Calculated properties

- PtFe₄ (space group R3̄m): DFT (r2SCAN) total magnetic moment per atom 2.43 μB per atom
- rock-salt titanium(IV) carbide (space group Fm3̄m): DFT (r2SCAN) total magnetic moment per atom 0.00 μB per atom